Simulation summary

When the reaction O-H* + Hf(NEtMe)4 → O-Hf(NEtMe)3* + HNEtMe (Hf(NEtMe)4 = tetrakis(ethylmethylamido)hafnium) at a full inhibitor layer of butylphosphonic acid (bound by BuPO3H2 + OH* → PC4H10O3* + H2O; 3.3 per nm²) on a-HfO2 with a surface OH coverage of 6.7 per nm² (1.19 nm² cell, gas at 10 Pa) is calculated with transition-state theory on HSE06-D3(BJ)//r2SCAN+rVV10 (remark: not checked against measurements; a structure isn't fully relaxed; from a constrained structure, not a true saddle; one patch of a glass that a learned potential made; other bonds change too; with estimated vibrations), the log10 of the surface reaction rate constant relative to the adsorbed state, k in s⁻¹, T = 250 °C is -34.5.
When the product complex of the gas-phase ligand exchange Rh(CH2CHCH2)3 + SiH3N(CH3)2 → Rh(CH2CHCH2)2(N(CH3)2) + SiH3CH2CHCH2 (singlet) is calculated with ωB97X-D3(BJ), the Si-C bond distance (bond that forms during the reaction) is 1.90 angstrom and the Si–C Mayer BO (bond made in the reaction) is 0.97.
We ran optB88-vdW//r2SCAN+rVV10 on the reaction O-H* + Hf(NMe2)4 → O-Hf(NMe2)3* + HNMe2 (Hf(NMe2)4 = tetrakis(dimethylamido)hafnium) at a full inhibitor layer of trimethoxy(propyl)silane (bound by Si(nPr)(OMe)3 + H* → SiC5H13O2* + CH4O; 2.0 per nm²) on amorphous WO3 with 4.1 × 10¹⁴ OH/cm² (model of W native oxide) (1.46 nm² cell) (remark: not checked against measurements; from a constrained structure, not a true saddle; one patch of a glass that a learned potential made) and found that its ΔE‡ relative to the separated reactants is 0.33 eV and its ETS(inhibited) − ETS(uninhibited), each at its best site is 1.79 eV.
When a C atom (bonded to H, O and 2 C) of intact adsorbed iPrOH on amorphous Al2O3 with 7.2 F per nm² (coverage 0.90 per nm²) is calculated with HSE06 ΔSCF on r2SCAN+rVV10 geometries (remark: its lab check passed, but had no case like this; one small patch, and a learned potential made the glass; the surface is metastable, as it has a lower form), the EB(C 1s) (adsorbate-free surface E_vac = 0, calibrated to one experimental line) is 293.56 eV.
We ran r2SCAN+rVV10 on polar orthorhombic HfO2 (space group Pca2_1) with 6.25% of the cations replaced by Sc and 3.12% of the anions replaced by F (stress-free, one quasi-random Hf30Sc2O62F2 cell, lowest unconstrained path found for polarization reversal in 32 formula units) (remark: not checked against measurements) and found that its energy barrier for polarization reversal is 51.0 meV per formula unit.
We ran r2SCAN+rVV10 on the reaction O-H* + Ru(EtCp)(dmpd) → O-Ru(EtCp)* + Hdmpd (Ru(EtCp)(dmpd) = (2,4-dimethylpentadienyl)(ethylcyclopentadienyl)ruthenium) at a full inhibitor layer of butylphosphonic acid (bound by BuPO3H2 + OH* → PC4H10O3* + H2O; 0.7 per nm²) on methyl-functionalized amorphous SiO2 (model of SiOCH) with 2.8 Si-CH3/nm² and 1.4 OH/nm² (1.45 nm² cell) (remark: one patch of a glass that a learned potential made; the slab may have a lower form) and found that its Bader atomic charge of the O atom taking part in the reaction, at the transition state is -1.42 e, its Bader atomic charge of the H atom taking part in the reaction, at the transition state is 0.46 e, its Bader atomic charge of the Ru atom taking part in the reaction, at the transition state is 0.81 e and its Bader atomic charge of the C atom taking part in the reaction, at the transition state is -0.17 e.
When the reaction CF3C(O)O* → CF2C(O)O* + F* on Cu(111) is calculated with rev-vdW-DF2 (remark: this method missed its lab check), the transition-state energy relative to the adsorbed reactant is 1.35 eV.
We ran r2SCAN+rVV10 on the reaction Ta-O + H2O → Ta-OH + H-O of one molecule with one Ta-O bond in Ta2O5 (amorphous) (at one 1.92 Å bond picked for a low product, with the attacked Ta bonded to 6 O, and the leaving O to 2 Ta at an angle of 143° to the bond, before the molecule comes) (remark: a learned potential made the glass) and found that its net charge on the attacked Ta by Bader partitioning is 2.99 e and its partial charge (Bader) on the leaving O is -1.19 e.